According to r²SCAN+rVV10 with HSE06 band edges, a rhombohedral Bi₂Te₃(0001)/rhombohedral InSe(0001) heterostructure has a VBM of Bi₂Te₃ relative to InSe of 0.22 eV and a CBM of Bi₂Te₃ relative to InSe of -0.83 eV.
At the r²SCAN with HSE06 band edges level, a native magnesium interstitial (Mgᵢ) in bridgmanite (MgSiO₃) (remark: further charges may be stable) shows a transition level ε(+2/0) measured from the VBM of 4.49 eV and a transition level ε(+2/0) measured down from the CBM of 3.45 eV.